Computed values

Compound, System, Theory, Remark, "log10 of the reactive sticking probability at 300 °C, assuming no blocking by the layer"
reaction IrCl(CO)3* → IrCl(CO)2* + CO* on Si-terminated IrSi(011) (axes b < a < c) precovered with 7.6 CH3 per nm², supercell area of 1.57 nm², harmonic transition-state theory on RPBE//rev-vdW-DF2, "the layer rearranges into a higher form than its reference, and a lower one may exist; any barrier to entering the layer is left out; may be too fast, as any rise to the separated fragments isn't counted", -33.2